DFT results

bare W(110), surface W atom (bonded to 10 W, and to Cl of the adsorbate; level with the adsorbate-free surface's top heavy atom; one of 4 alike) beside reacted SiH2Cl2 (split into SiH2 (on W) and 2 × Cl (on W)), coverage 0.88 per nm²; RPBE ΔSCF on r²SCAN+rVV10 geometries (remark: its lab check passed, but had no case like this; other products may be lower); E<sub>B</sub>(W 4f7/2) (E<sub>F</sub> = 0, calibrated to one experimental line): 31.27 eV; W 4f7/2 binding energy shift relative to the substrate peak: -0.12 eV